Simulation summary

At the DFT-PBEsol level, the band of the bend of GeH bonded to Ge and two Si (2 modes per cell) at the reacting site after the step SiH4(g) → SiH3* + H* (at the two atoms of one dimer (bare Ge and bare Ge)) on otherwise H-passivated Si(001)-(2×1) surface (cell area 2.4 nm²) (remark: not checked against measurements; the product may have lower forms; rough, from few k-points) shows an IR intensity per cell summed over both in-plane directions of 640 km/mol. At the rev-vdW-DF2 level, the band of the Hf-O stretch of OH bonded to Hf (mixed with the Zr-O stretch of O bonded to Hf and Zr; one mode per cell) at the reacting site after the step Hf-O-H* + ZrCl4 → Hf-O-ZrCl3* + HCl (earlier: HfCl4 binds at O-H and loses Cl as HCl, then H2O replaces the grafted group's Cl with OH, releasing HCl (three times)) on OH-terminated α-cristobalite SiO2(101) with 4.9 single Si-OH groups per nm² (cell area 1.6 nm²) (remark: not checked against measurements; the product may have lower forms) shows an IR intensity per cell with the field normal to the surface of 7.4 km/mol. At the rev-vdW-DF2 level, the band of the bend of NH bonded to two Si (the higher in wavenumber of 2 such; 2 modes per cell) at the reacting site before the step N-H* + MoCl5 → N-MoCl4* + HCl on (0001) surface of β-Si3N4 bearing 6.0 NH2 and 6.0 NH per square nanometer (cell area 1.5 nm²) (remark: not checked against measurements) shows an IR intensity per cell with the field normal to the surface of 21 km/mol.